| crystal | symmetry | theory | result |
|---|---|---|---|
| In12P10S3 | Cc | r2SCAN+rVV10 | theoretical density 4.58 g/cm3; energy above the convex hull of competing phases 18 meV atom⁻¹; energy of cohesion 3.48 eV atom⁻¹ |
| CuSc2O4 | C2/c | r2SCAN+rVV10 | theoretical density 4.27 g/cm3; energy above the convex hull of competing phases 52 meV atom⁻¹; energy of cohesion 6.39 eV atom⁻¹ |
| AgAlTi2O6 | P2_1/m | r²SCAN | theoretical density 4.70 g/cm3; energy of cohesion 6.04 eV atom⁻¹ |
| Ni3Pd5Te | C2/m | GGA-PBEsol | theoretical density 10.86 g/cm3; D(EF) 1.03 per eV per atom |